{"compound": "CuAu-ordered Ga2SbAs", "system": "+1.6% biaxial strain in the (110) plane", "method": "MACE-MPA-0 (machine-learned potential)", "strain energy [meV per atom]": 2.921, "mean in-plane stress (negative in compression) [GPa]": 1.072}